First-principles data

formula	symmetry	case	method	remark	result
trigonal ordered WS<sub>0.5</sub>Se<sub>1.5</sub>	P3m1	arsenic replacing selenium (AsSe) (site 2 of 3), 1 in 12	optB88-vdW	doubtful: it includes the strain energy of another functional's geometry	energy of substitution 1.39 eV
hexagonal BaAlSi	P-6m2	-	rSCAN	-	mean density of states in a window of roughly ±0.4 eV centred on E<sub>F</sub> 0.475 states/eV per atom